Computed values

We ran rev-vdW-DF2 on cyclo[CCCHCHCH] adsorbed on Mo(110) precovered with 10.7 O per nm² (slab area 1.12 × 10⁻¹⁴ cm² per cell) (remark: the layer has a lower arrangement that the search missed) and found that its shortest bond from adsorbate C to surface Mo is 2.15 Å, its longest C-C bond length within the adsorbate is 1.49 Å and its C-H bond length within the adsorbate is 1.09 Å.